Simulation summary

compound  system  theory  remark  result
EI fragmentation SbH2(NCO) + e⁻ → [NCO]⁺ + SbH2 + 2e⁻ (gas phase)  -  PBE0-D3(BJ)//ωB97X-D3(BJ)  not checked against measurements  thermochemical threshold energy at 0 K 14.87 eV
amorphous Si3N4 with 4.3 NH2 and 4.3 NH per nm²  reaction N-H* + Hf(NMe2)4 → N-Hf(NMe2)3* + HNMe2 (Hf(NMe2)4 = tetrakis(dimethylamido)hafnium) at a full inhibitor layer of benzotriazole (bound by benzotriazole + NH2* → C6H4N3* + NH3; 3.4 per nm²), less one molecule per cell,, 1.16 nm² cell, gas at 10 Pa  transition-state theory on rev-vdW-DF2//r2SCAN+rVV10  not checked against measurements; its edge-sharing tetrahedra may be unusually reactive; one patch of a glass that a learned potential made; the slab has a lower form; with estimated vibrations  log10 of the net rate per site in s⁻¹, ignoring competing reactions (150 °C) -17.7; log10 of the net rate per site in s⁻¹, ignoring competing reactions (250 °C) -15.7; log10 of the net rate per site in s⁻¹, ignoring competing reactions (350 °C) -14.2